Task: estimate the HSE06 result for F replacing O next to La replacing Hf in HfO2 (hafnium oxide) (space group Pca21) (charge +1, spin 1/2, on the O site with 3 Hf at a mean 2.10 Å, about C1 symmetry, nucleus: O with 1 O at 2.07 Å, 2 Hf at 2.09 to 2.10 Å and 1 La at 2.31 Å, with the most spin) (remark: a lower, rearranged state exists; the electron may be partly the host's own).
Answer: isotropic ¹⁷O HFCC -60.3 MHz, ¹⁷O dipolar hyperfine coupling T (A∥ = a_iso + 2T) -85.8 MHz, eQV_zz/h at the ¹⁷O nucleus -8.88 MHz, quadrupolar asymmetry parameter ηQ 0.40, atomic spin population (Voronoi partitioning) 0.518 electrons and atomic s spin population ρs (PAW sphere) 0.011 electrons

Task: estimate the DD-PBE0 on HSE06 geometries result for Hf replacing Al next to an interstitial H atom in theta-Al2O3 (charge -1, spin 1/2, on the Al site with 6 O at a mean 1.93 Å, about Cs symmetry, nucleus: O with 2 Al at 1.75 Å and 1 Hf at 2.16 Å, 2.16 Å from the atom with the most spin).
Answer: isotropic ¹⁷O HFCC -22.8 MHz, ¹⁷O dipolar hyperfine coupling T (A∥ = a_iso + 2T) -2.53 MHz, eQV_zz/h at the ¹⁷O nucleus 3.55 MHz and atomic spin population (Voronoi partitioning) 0.026 electrons